Calculated properties

We ran B2GP-PLYP-D3(BJ)//ωB97X-D3(BJ) on the gas-phase reaction e + PdO(OH) → Pd(OH) + O⁺ + 2e (remark: not checked against measurements) and found that its thermochemical threshold energy at 0 K is 16.18 eV.